When a regular Hf atom (as a self-trapping site) near the interface of amorphous HfO2 on amorphous InGaZn4O7 (3.4 Å into the amorphous HfO2 from interface 2, at a site bonded to 6 O, Fermi level at the VBM of amorphous InGaZn4O7) is calculated with r²SCAN (remark: one site in one model; not checked against measurements), the formation energy from the neutral site as built (charge 0) is 0.00 eV. We ran r²SCAN on a regular Ge-Si bond near the interface of SiO2 on Ge(001) (0.2 Å into the amorphous SiO2 from interface 2, at a site bonded to 2 Ge + 1 O + 1 Si, Fermi level at the VBM of Ge) (remark: one site in one model; a lower state of another sort isn't counted; not checked against measurements) and found that its formation energy from the neutral site as built (charge 0) is 0.00 eV. When an ordinary Si-Si bond in the interfacial region of SiO2 on relaxed Si0.25Ge0.75(001) (0.4 Å into the Si0.25Ge0.75 from interface 1, at a site bonded to 1 Ge + 1 O + 2 Si, Fermi level at the VBM of Si0.25Ge0.75) is calculated with HISS (remark: one site in one model; not checked against measurements), the formation energy from the neutral site as built (charge 0) is 0.00 eV.